Simulation summary

Ba2Nb5O9 (P4/mmm, No. 123), La substituting for Ba, 1 in every 4 substituted | GGA-PBEsol | density of electronic states g(E) within roughly 0.4 eV on either side of the Fermi level 0.265 states/eV per atom
(0001)-oriented MgPd4Sn2 surface (R-3m, No. 166), 21.7 Å thick film | r²SCAN | average nearest-neighbor distance 2.667 Å | distance between the top and bottom atomic planes of the slab 19.59 Å | closest atom–atom distance 2.550 Å
Mn5Si (P-62m), (10-10) surface, 14.7 Å film | PET-OMat-S (machine-learned potential) | surface formation energy 2.65 J m⁻²
(001)-oriented Y2Sb surface (P4/nmm, No. 129), 8.4 Å thick film | r²SCAN | workfunction 2.43 eV